First-principles data

We ran rev-vdW-DF2 on Mo(N(CH3)2)3 adsorbed on Mo(321) precovered with 13.2 O per nm² (cell cross-section 1.67 nm^2) (remark: the layer has a lower arrangement that the search missed) and found that its minimum Mo(ads)-Mo(surf) bond distance is 2.64 Å, its shortest adsorbate-to-substrate N–Mo bond distance is 2.21 Å, its longest Mo–N bond in the adsorbed species is 2.20 Å and its longest C–N bond in the adsorbed species is 1.49 Å.

When Mo((CH3)3CN)2(N(CH3)2)2 adsorbed on Si-terminated tetragonal MoSi2(112) precovered with 4.8 Cl per nm² (1.65 nm² cell) is calculated with rev-vdW-DF2 (remark: the surface itself rearranges; the layer rearranges into a higher form than its reference, and a lower one may exist), the minimum Mo(ads)-Mo(surf) bond distance is 3.44 Å, the shortest adsorbate-to-substrate N–Si bond distance is 1.87 Å, the maximum C-C bond length within the adsorbate is 1.54 Å, the longest Mo–N bond in the adsorbed species is 2.28 Å and the longest C–N bond in the adsorbed species is 1.49 Å.